First-principles data

Compound & Space group & Case & Theory & Result \\
\hline
Au2CuSb & P4/mmm & - & PET-MAD-S 1.6 (machine-learned potential) & energy of formation 0.11 eV/atom \\
ScTiZr6 & P-6m2 & - & PET-OMat-S (machine-learned potential) & energy of formation 0.01 eV/atom \\
ZrMoSi2C4 & P3m1 & P3m1 order with 20% unlike pairs & RPA@r²SCAN & energy relative to the P3m1 order with 40% unlike pairs -93.91 meV/atom \\
TiMo5Ir2 & P-4m2 & +1.5% uniaxial deformation along [100] & MACE-MPA-0 (machine-learned potential) & energy relative to the unstrained cell 2.790 meV/atom; uniaxial stress, positive in tension 3.928 GPa \\